Within SOGGA, Pb2ZnSnTe4 [P4/mmm] (at 0.5 GPa) is found to have a cell volume per atom of 29.6 Å³/atom.